Q: What does GLLB-SC give for O12Pb3TiZr2 (space group No. 13)?
A: The calculated E_g (GLLB-SC) is 2.00 eV.

Task: estimate the GLLB-SC result for Hf3SiO8 (space group I-42m).
Answer: calculated E_g (GLLB-SC) 7.64 eV